Simulation summary

r²SCAN+rVV10 predicts that intermetallic TlBi2(11-22) (space group P6/mmm) has a vacuum work function of 3.8 eV.
DFT-r2SCAN predicts that TcSi24O47 (space group P1) (remark: the magnetic order is undecided) has a maximum local magnetic moment of 1.90 μ_B, a Js of 0.04 T and an energetic preference for ferromagnetism over the lowest-lying alternative ordering of 0.0 meV per magnetic atom.
HSE06, as a correction to r²SCAN+rVV10 gives Ag4SCl2(100) (space group Fd-3m) (remark: the crystal distorts in a learned potential) an IP_HSE06 of 6.86 eV and an electron affinity χ of the lowest-energy surface calculated with HSE06 of 5.03 eV.
DFT-r2SCAN predicts that the palladium copper zinc antimonide PdCu4ZnSb (space group P4/nmm) has a volume per atom of 14 Å3/atom.
an optimally tuned hybrid (PBE-based) predicts that ordered Mg0.25Cd0.75S (space group Pmn21) has a short-range HFX fraction αSR (tuned) of 31.7 % and a Wannier spread Ω of the orbital used for tuning of 2.61 Å².
r²SCAN+U gives FeScSi2O7 (space group C2) a volume per atom of 11 Å3/atom.
DFT-r2SCAN gives the (2-1-14) surface of HfW7N12 (space group P-31m) a vacuum work function of 5.1 eV.
DFT-r2SCAN predicts that the technetium cobalt boride TcCoB (space group Pnma) (remark: the magnetic order is undecided) has a total magnetic moment per atom of 0.2 μB/atom.